Simulation summary

[DFT-PBEsol] α-cristobalite SiO2(101) slab bearing 4.9 single silanols (≡Si-OH) per square nanometer of surface, band of the O-H stretch of weakly hydrogen-bonded OH bonded to Si and Zn (one mode per cell) at the reacting site after the step Zn-O-H* + Hf(NMe2)4 → Zn-O-Hf(NMe2)3* + HNMe2 (earlier: ZnMe2 binds at O-H and loses Me as CH4, then H2O replaces the grafted group's Me with OH, releasing CH4), lateral cell size 1.6 nm² (remark: not checked against measurements; the product may have lower forms; rough, from few k-points): IR band intensity per simulation cell (sum over both field directions parallel to the surface) = 640 km/mol